DFT results

Within LDA, rhombohedral Sn₄P₇N (R3, rhombohedral) (remark: doubtful: it includes the strain energy of another functional's geometry) is found to have a mixing energy relative to SnN₂ and SnP₂ in the Pa-3 structure of 54.29 meV/atom.